First-principles data

Pd2TiIn (space group Fm-3m); r2SCAN; shear modulus: 32 GPa; Young's modulus: 90 GPa
K2Na2TlHg2VS8 (space group P2, No. 3); r2SCAN+rVV10; volume: 25.0 Å³ per atom